* a Ge vacancy near the interface of SiO2 on Si0.75Ge0.25(110) strained to Si, 2.9 Å into the Si0.75Ge0.25 from interface 1, at a site bonded to 1 Ge + 3 Si: r²SCAN (remark: one site in one model; one charge is only metastable; the defect moves or rebonds away from this site; a nearby site is lower; a lower state of another sort isn't counted; not converged with the cell's size; the same calculation in HSE06 missed its lab check) trap energy ET − EV for the +2/+1 transition, with respect to the Si0.75Ge0.25 valence band -0.25 eV